Computed values

TbTaO4 (P2/c), at 300 K / DFT-r2SCAN / lattice thermal conductivity within one 100 nm grain (a) 5.3 W/(m K) / lattice thermal conductivity within one 100 nm grain (b) 3.8 W/(m K) / lattice thermal conductivity within one 100 nm grain (c) 5.5 W/(m K)
Pt2SnS6 (platinum tin sulfide) (No. 12), at 600 K / r2SCAN+rVV10 / lattice thermal conductivity within one 100 nm grain (a) 0.93 W/(m K) / lattice thermal conductivity within one 100 nm grain (b) 15 W/(m K) / lattice thermal conductivity within one 100 nm grain (c) 7.6 W/(m K)
LaInS3 (Pnma), at 300 K / DFT-r2SCAN / lattice thermal conductivity within one 100 nm grain (a) 1.2 W/(m K) / lattice thermal conductivity within one 100 nm grain (b) 1.7 W/(m K) / lattice thermal conductivity within one 100 nm grain (c) 1.3 W/(m K)
NaBa2AgO4 (P4/mmm), at 300 K / DFT-r2SCAN / lattice thermal conductivity within one 100 nm grain (a) 3.0 W/(m K) / lattice thermal conductivity within one 100 nm grain (b) 3.0 W/(m K) / lattice thermal conductivity within one 100 nm grain (c) 4.2 W/(m K)